Calculations on AgZnVO4 (space group I-4) (+1.6% biaxial strain in the (100) plane) with HISS yield a computed smallest valence-to-conduction band gap at the same k-point of 4.941 eV, a strain energy of 1.926 meV atom⁻¹ and an average of the two in-plane principal stresses (tension taken as positive) of 1.250 GPa.
Calculations on VHfSi2C4 (space group P3m1) with DFT-LDA yield a computed electronic band gap of 0.00 eV.
Calculations on CaMnSi2O6 (space group R-3) (-3% uniaxial strain along [11-20]) with LC-ωPBE yield a frequency of the lowest Γ-point optical mode (negative values denote imaginary frequencies) of 127.2 cm-1.
Calculations on Zn2IrMg (space group I4/mmm) with HSE yield a frequency of the lowest Γ-point optical mode (negative values denote imaginary frequencies) of 119.6 cm-1.